Calculated properties

formula & space group & system & method & remark & result & measured \\
\hline
PbMg$_2$H$_6$ & P4/mmm & - & PET-OMAD-S (machine-learned potential) & - & ΔE$_f$ 0.08 eV per atom & - \\
Cd2Zn3S2Se3 & Imm2 & -2.25% uniaxial strain along [010], other dimensions held & PBEsol & - & calculated smallest valence-to-conduction band gap at the same k-point 1.017 eV & - \\
RbNaZn$_2$P$_2$ & P4mm & - & HSE06 & - & frequency of the lowest Γ-point optical mode (negative values denote imaginary frequencies) 75.65 1/cm & - \\
Ag2GeTe3 & Cmc21 & - & PET-OMat-S (machine-learned potential) & - & volume per atom 32.3 Å³/atom & - \\
TiNbGa2As2 & P4mm & on the lattice of TiNbSi2As2 & TPSS & - & calculated energy band gap 0.00 eV & - \\
TaIn & P213 & - & r2SCAN+SOC & - & DOS within ~0.2 eV of E$_F$ 0.762 states/eV per atom & - \\
Na3VO8 & I-42m & - & PBEsol & doubtful & directionally averaged hole effective mass (harmonic mean) 5.056 mₑ & - \\
Ba$_2$Rh$_2$Zn & R$\bar{3}$m & -2.4% biaxial strain in the (0001) plane & HISS & - & DOS within ~0.2 eV of E$_F$ 0.423 states/eV per atom; E$_{strain}$ 3.559 meV/atom; mean biaxial stress (tension positive) -0.462 GPa & - \\
In$_3$PO$_7$ & R3m & - & r2SCAN+rVV10 & - & ΔE$_f$ -2.04 eV per atom & - \\
LiAgTa$_2$Se$_6$ & R3 & - & mBJ & - & average electron effective mass 0.55 mₑ & - \\
Co$_3$Pt$_6$Cu$_2$Ni & C2/m & - & MACE-MPA-0 (machine-learned potential) & - & volume per atom 13.8 Å³/atom & - \\
D022 NbAl3 & I4/mmm & -1.5% uniaxial strain along [100], other dimensions held & HSE06 & - & calculated energy band gap 0.00 eV & unstrained NbAl3 (tI8 (Al3Ti type), I4/mmm): band gap 0 eV (a metal, no gap) \\
Be$_2$Ta & P6/mmm & - & HSE06 & - & volume per atom 11.3 Å³/atom & - \\
Mo2Cu3Ag3 & Amm2 & - & AM05 & doubtful: it includes the strain energy of another functional's geometry & ΔE$_f$ 0.61 eV per atom & - \\
LuYO$_3$ & P2/m & - & GAM & - & static relative permittivity 24.6 & - \\
ZrNbAs & I4/mmm & -1.6% biaxial strain in the (001) plane & r2SCAN & doubtful & E$_{strain}$ 9.391 meV/atom & - \\